Calculated properties

[HSE06] NiBi2O6 [P42/mnm], (001) surface plane, 9.8 Å film (remark: doubtful: it includes the strain energy of another functional's geometry): surface energy = 1.5 J/m2
[PBEsol] BaCoP2O7 [P-1], N-on-O substitution (site 2 of 7), 7.14% N (remark: doubtful: the moment doesn't fit the electron count, so bands are partly filled on this k-mesh): net spin moment of the cell = 6.5 μB, largest spin moment on one atom = 2.591 μB